First-principles data

Compound  System  Theory  Result
α-cristobalite SiO2(101) terminated by 4.9 non-geminal single silanol groups per nm²  reaction O-Mn(iPr-amd)* + N2H4 → O-Mn(NHNH2)* + HiPr-amd (co-reactant's ligand exchange; following O-H* + Mn(iPr-amd)2 → O-Mn(iPr-amd)* + HiPr-amd; the grafted Mn is bonded to one O and one OH of the surface; iPr-amd = N,N'-diisopropylacetamidinato), 1.63 nm² cell  r²SCAN+rVV10  ΔZPE‡ (transition state minus adsorbed state) -0.13 eV; ZPE contribution to the saddle-point energy relative to the separated reactants -0.03 eV; zero-point vibrational energy (ZPVE) correction to the adsorption energy of the reactant before it reacts 0.11 eV; ZPE(separated products) − ZPE(separated reactants) 0.08 eV
otherwise clean Ge(001)-2×1  reaction SiCl3* → SiCl2* + Cl* (decomposition of an adsorbed fragment; the group's Cl moves to a surface Ge atom that is bonded to its site, and its Si atom bonds to a surface Ge atom that is bonded to its site) at neighbouring atoms of two dimers in one row (Ge-SiCl3 and Ge-Cl), 2.56 nm² cell  r²SCAN+rVV10  ΔE_ZPE of activation -0.02 eV